Computed values

Nb3Mo5N8 in Cm, +1.6% uniaxial strain along [100] by GGA-PBE => distance from nitrogen to the furthest atom in its first coordination sphere 2.242 Å, mean transverse normal strain -0.439 %
monoclinic Y$_2$Sc$_3$N$_5$ in C2/m, +3% equibiaxial strain in (100) by r²SCAN => distance from nitrogen to the furthest atom in its first coordination sphere 2.467 Å, ε$_⊥$ (normal to the (100) plane) -1.296 %
monoclinic InAl$_2$N$_3$ in Cc, -0.75% equibiaxial strain in (010) by GGA-PBEsol => distance from nitrogen to the furthest atom in its first coordination sphere 2.163 Å, ε$_⊥$ (normal to the (010) plane) 0.541 %
orthorhombic Li$_3$FeN$_2$ in Ibam, +1.2% strain applied along the [010] axis by GGA-PBEsol => distance from nitrogen to the furthest atom in its first coordination sphere 2.152 Å, mean transverse normal strain -0.083 %